Formula	System	Theory	Remark	Result
zeta-niobia	point defect Mg_i	r²SCAN with HSE06 band edges	a lower state may be missing; such peaks were too low in GaN	emission peak if radiative (hole capture at charge +1) 3.12 eV
rutile TiO2 with 1 Mg for Ti and 2 Ta for Ti in 8 formula units	lowest arrangement found, stress-free, space group Imm2, the ideal rutile cell's axes a ≤ b	PBEsol on r²SCAN+rVV10 geometries	not checked against measurements	mean Born effective charge of Mg along a 2.33 e; mean Born effective charge of Mg along b 2.33 e; mean Born effective charge of Mg along c 2.64 e; mean Born effective charge of O along a -2.94 e; mean Born effective charge of O along b -2.94 e; mean Born effective charge of O along c -3.35 e
h-boron nitride	point defect F_i, in the growth that favours it most, with chemical potentials relative to the elements of -3.43 eV for F	r²SCAN+rVV10 with HSE06 band edges	a lower state may be missing; not checked against measurements	formation energy with Fermi level at valence band top (charge -1) 4.57 eV; formation energy with Fermi level in mid gap 1.81 eV
CH3CHCH(a) → CH3CCH(a) + H(a) on CoSi2(110)-Co/Si	-	harmonic transition-state theory on r²SCAN+rVV10//rev-vdW-DF2	the same calculation in rev-vdW-DF2 missed its lab check on barriers	log10 of the forward rate constant in s⁻¹ (200 °C) 6.5; log10 of the forward rate constant in s⁻¹ (300 °C) 7.5; log10 of the forward rate constant in s⁻¹ (400 °C) 8.3; log10 of the backward rate constant in s⁻¹ (300 °C, per site at unit coverages) 6.2
(Mg, Ta)-codoped w-AlN with Mg on 16.7% and Ta on 8.33% of cation sites	(0001) film at -2% biaxial strain, one quasi-random Al36Mg8Ta4N48 cell	r2SCAN	the same calculation in HSE06 missed its lab check	calculated band gap (counting any defect levels) 2.13 eV
amorphous SiO2 surface bearing 4.1 OH per square nanometre	etch step (*O)2SiF2 + HF(g) + HF(g) → (*O)SiF3 + *OH + HF(g) (HF breaking the Si-O back bond, with a second HF as the proton's relay; once the site has reacted with 1 HF), at a site where one Si atom starts bonded to F at 1.57, F at 1.58, O at 1.59, O at 1.61 Å, 1.45 nm² cell	ωB97M-V//r²SCAN+rVV10 with a CCSD(T) cluster correction	not checked against measurements; one patch of a glass that a learned potential made; one site of one small amorphous model; the surface is metastable, as it has a lower form	co-adsorption energy of both molecules before reaction (negative if bound) -1.16 eV; reaction energy (from the separated reactants to the separated products) -0.59 eV; reaction energy (from the separated reactants to the adsorbed products, before desorption) -1.08 eV; desorption energy of the gaseous product 0.48 eV
adlayer of Me-amd on Si-terminated NiSi2(111)	1.54 nm² cell, Me-amd: N,N'-dimethylacetamidinate	optB88-vdW//rev-vdW-DF2	not checked against measurements	mean formation energy per adsorbate (0.7 per nm², against CH4(g), NH3(g) and H2(g)) 2.87 eV; mean formation energy per adsorbate (1.3 per nm², against CH4(g), NH3(g) and H2(g)) 2.93 eV; mean formation energy per adsorbate (2.0 per nm², against CH4(g), NH3(g) and H2(g)) 2.99 eV; mean formation energy per adsorbate (2.6 per nm², against CH4(g), NH3(g) and H2(g)) 3.10 eV; mean formation energy per adsorbate (3.3 per nm², against CH4(g), NH3(g) and H2(g)) 3.27 eV; mean formation energy per adsorbate (3.9 per nm², against CH4(g), NH3(g) and H2(g)) 3.49 eV
gaseous IBr⁻	doublet, anion of: iodine monobromide	ωB97X-D3(BJ)	-	Hirshfeld charge on the I atom -0.47 e; Hirshfeld charge on the Br atom -0.53 e; Hirshfeld spin population on the I atom 0.58; Hirshfeld spin population on the Br atom 0.42